Simulation summary

Task: estimate the r²SCAN result for Nb2Rh3Ir3 (Pmmm, #47).
Answer: Nb-site Vzz 1.11 ×10²¹ V/m², EFG asymmetry parameter η at the Nb site 0.98, unsigned quadrupole coupling constant (QCC) of Nb 8.57 MHz and highest NQR transition frequency for Nb 1.31 MHz